Calculated properties

Task: estimate the r2SCAN+U result for MnTaO4 (C2/m).
Answer: Bader partial charge averaged over Mn sites 1.89 e, Bader partial charge averaged over Ta sites 3.00 e and Bader partial charge averaged over O sites -1.22 e

Q: What does DFT-r2SCAN give for LiSr₄Ag₃ (Pmm2, #25)?
A: The Bader partial charge averaged over Li sites is 0.82 e, the Bader partial charge averaged over Sr sites is 1.20 e and the Bader partial charge averaged over Ag sites is -1.70 e.

Q: What does DFT-r2SCAN give for BaSrCu2Ge2 (P-3m1)?
A: The Bader partial charge averaged over Ba sites is 1.24 e, the Bader partial charge averaged over Sr sites is 1.40 e, the Bader partial charge averaged over Cu sites is -0.39 e and the Bader partial charge averaged over Ge sites is -0.93 e.

Task: estimate the DFT-r2SCAN result for CaIn₆ (P4/nbm, #125).
Answer: Bader partial charge averaged over Ca sites 1.39 e and Bader partial charge averaged over In sites -0.23 e

Task: estimate the r2SCAN+rVV10 result for SrSnO₂ (Pmmn, #59).
Answer: Bader partial charge averaged over Sr sites 1.61 e, Bader partial charge averaged over Sn sites 1.12 e and Bader partial charge averaged over O sites -1.37 e

Q: What does r2SCAN+rVV10 give for K₂NiTe₂ (Immm, #71)?
A: The Bader partial charge averaged over K sites is 0.78 e, the Bader partial charge averaged over Ni sites is 0.04 e and the Bader partial charge averaged over Te sites is -0.79 e.

Q: What does DFT-r2SCAN give for Cs₂AmTe₃O₁₂ (R-3m, #166)?
A: The Bader partial charge averaged over Cs sites is 0.91 e, the Bader partial charge averaged over Am sites is 2.45 e, the Bader partial charge averaged over Te sites is 3.49 e and the Bader partial charge averaged over O sites is -1.23 e.

Task: estimate the r2SCAN+rVV10 result for C16H22N2O5 (P1).
Answer: Bader partial charge averaged over C sites 0.42 e, Bader partial charge averaged over H sites 0.09 e, Bader partial charge averaged over O sites -1.22 e and Bader partial charge averaged over N sites -1.32 e